r2SCAN+rVV10 run on isolated W adatom on Cu(100) whose top layer contains In at a fraction of 1/4 (remark: not checked against measurements; the adatom is metastable, as it's lower once it enters or rearranges the surface; it may sink or react before it hops; functionals disagree on its spin; the added element's arrangement is assumed) finished: lowest hopping diffusion barrier = 0.467 eV, activation energy for adatom exchange with a surface atom = 0.000 eV